First-principles data

r2SCAN gives AuZn₂Sn₄ in #166 a N(EF) including spin-orbit coupling of 0.29 per eV per atom.